clean Ru(0001), reaction Ru(tmm)(CO)3 → Ru(tmm)(CO)2* + CO* (Ru(tmm)(CO)3 = tricarbonyl(trimethylenemethane)ruthenium) at a full inhibitor layer of benzaldehyde (bound by benzaldehyde → C7H5O* + ½ H2; 2.5 per nm²), less one molecule per cell,, supercell area of 1.57 nm² / r2SCAN+rVV10 (remark: the inhibitors move aside, over an unknown barrier) / Bader charge of the reacting C atom at the transition state: 0.53 e